Compound & Symmetry & System & Theory & Remark & Result \\
\hline
Ru(cymene)(chd) adsorbed on Ru(0001) & - & chd: 1,3-cyclohexadiene, cymene: p-cymene & detailed balance with unit sticking on optB88-vdW//rev-vdW-DF2 & the same calculation in rev-vdW-DF2 missed its lab check on binding energies & log10 of the desorption rate constant in s⁻¹ at 200 °C -0.7; log10 of the desorption rate constant in s⁻¹ at 300 °C 2.7; log10 of the desorption rate constant in s⁻¹ at 400 °C 5.0 \\
zinc-blende ZnSe & F-43m, #216 & interstitial arsenic atom (As_i), optimal growth conditions for doping, As at 0 eV on a chemical-potential scale where the pure element is 0 & r2SCAN with HSE06 band edges & a lower state may be missing; the guest may have taken a host atom's site; an unsure finite-size correction; not checked against measurements & energy of formation for net charge +3 with the electron chemical potential at the VBM 1.67 eV \\
rock-salt TiC & Fm-3m, #225 & rhenium incorporated on the titanium sublattice (Re_Ti) & GGA-PBEsol & not checked against measurements & change in defect formation energy at -1.5% volumetric strain under hydrostatic deformation -29 meV; change in defect formation energy at +1.5% volumetric strain under hydrostatic deformation 32 meV; change in defect formation energy at -2% biaxial strain in the (001) plane -50 meV; change in defect formation energy at +2% biaxial strain in the (001) plane 76 meV; strain-induced shift in formation energy, uniaxial stress along [100], ε = -1% -12 meV; strain-induced shift in formation energy, uniaxial stress along [100], ε = +1% 14 meV \\
aqueous cleavage of the Si-Cl bond of Si(OSiH3)(OH)2-Cl (a cluster model of SiO2 with leftover Cl) by F⁻ & - & associative attack at 1 molar etchant, with 3 more water molecules included explicitly & PBE0-D3(BJ)/SMD//B3LYP-D4 & this method missed its lab check & activation free energy at 25 °C (largest rise from the reactants or any earlier minimum) 30.6 kJ/mol; common logarithm of the transition-state theory (TST) rate per bond per second in 1 molar etchant at 25 °C 7.4 \\
hexagonal BN & - & nitrogen monovacancy (V_N), at the measured lattice, charge 0, spin 1/2, about Cs symmetry, nucleus: B with 2 N at 1.46 to 1.48 Å, 2.42 Å from the atom with the most spin, mean of 2 alike & DD-PBE0 on HSE06 geometries & - & isotropic hyperfine parameter a for ¹¹B 47.5 MHz; b(¹¹B) (A∥ = a + 2b) 11.5 MHz; ¹¹B quadrupolar coupling constant C_Q 2.77 MHz; ∫(ρ↑ − ρ↓) dV over the atom's Voronoi cell 0.180 electrons \\
H2S adsorbed on fluorinated anatase TiO2(001), with 4.7 terminal F per nm² & - & adsorbed as the whole molecule, 0.78 per square nanometre & r2SCAN+rVV10 & not checked against measurements; the real surface's reconstruction is left out & energy of adsorption, negative when adsorption is favorable -0.66 eV \\
gaseous IrF3 & - & name: iridium trifluoride & r2SCAN-D4//ωB97X-D3(BJ) & the singlet is spin-contaminated, so the true gap is probably about twice this & singlet–triplet electronic energy gap (E_S − E_T) 0.35 eV \\
Co(0001) (clean surface) & - & MoCl5 adsorbed on a full inhibitor layer of 3-hexyne (bound by hexyne → C6H9* + ½ H2; 3.4 per nm²), supercell area of 1.47 nm² & optB88-vdW//r2SCAN+rVV10 & not checked against measurements; the adsorbed precursor is ionized, so this holds only at about one per cell & molecular E_ads, negative for exothermic adsorption -1.62 eV \\
non-crystalline In–Ga–Zn oxide with [In]:[Ga]:[Zn] = 3:1:1 & - & O atom (bonded to 4 In; 3.59 Å from the defect) at an O vacancy (charge +2; the missing O was bonded to 3 In; nearest metals In at 2.6 Å, In at 2.6 Å, In at 2.7 Å, In at 3.1 Å and In at 3.5 Å) & r2SCAN meta-GGA & such values missed their lab check; a learned potential made the glass & C_Q (e²qQ/h) of ¹⁷O -2.28 MHz; EFG asymmetry parameter η 0.68 \\
non-crystalline In–Ga–Zn oxide with [In]:[Ga]:[Zn] = 1:2:1 & - & Ga atom (with a share of the trapped electrons; neighbours O at 1.84, 1.86 and 1.99 Å; nearest metal Ga at 2.47 Å; 1.64 Å from the defect) at an O vacancy (charge 0; the missing O was bonded to 3 Ga; nearest metals Ga at 1.6 Å, Ga at 1.6 Å, Ga at 2.4 Å, Ga at 3.2 Å and Zn at 3.4 Å) & HSE06 ΔSCF on r2SCAN geometries & not checked against measurements; a learned potential made the glass & ΔBE(Ga 2p) relative to the Ga mean in the defect-free film -0.57 eV \\
gaseous InMe2(SiCl3)⁻ & - & doublet, anion of: dimethyl(trichlorosilyl)indium & ωB97X-D3(BJ) & - & E_ZPE 2.050 eV \\
low-density a-InGaZnO4 (ρ = 5.24 g/cm³) & - & Ga atom (bonded to 4 O at 1.80 to 1.96 Å), quenched, defect-free, sample ID 6 & r2SCAN with semicore states & such values missed their lab check; a learned potential made the glass & ⁷¹Ga quadrupole coupling constant (C_Q) -26.8 MHz \\